First-principles data

bare β-Mo2N(001), recoil ejection of Mo from the surface, single trajectory, Mo bonded to 2 N atoms of the slab and 0.43 Å lower than the highest atom, given 7.835 eV of kinetic energy along the outward normal, 1.44 nm² supercell, T = 0 K by r²SCAN molecular dynamics => spin moment inside the atomic spheres of the molybdenum at 14.6 fs 1.80 μ_B, spin moment inside the atomic spheres of the molybdenum at 27.37 fs 2.82 μ_B, spin moment inside the atomic spheres of the molybdenum at 44.12 fs 3.51 μ_B, spin moment inside the atomic spheres of the molybdenum at 63.76 fs 4.00 μ_B, spin moment inside the atomic spheres of the molybdenum at 89.03 fs 4.31 μ_B, spin moment inside the atomic spheres of the molybdenum at 122.71 fs 4.45 μ_B
initially clean Mo(110) with 1.2 F atoms added per nm², recoil ejection of Mo from the surface, out-of-plane outward kick to Mo, recoil energy 8.21 eV, surface bonds 10 Mo-Mo and 1 Mo-F, 1.48 Å below the highest atom, 0.84 nm² cell, T 0 K, one MD run by r²SCAN molecular dynamics => spin moment inside the atomic spheres of the molybdenum at 137.67 fs 4.44 μ_B, spin moment inside the atomic spheres of the molybdenum at 176.9 fs 4.51 μ_B, spin moment inside the atomic spheres of the molybdenum at 225.93 fs 4.54 μ_B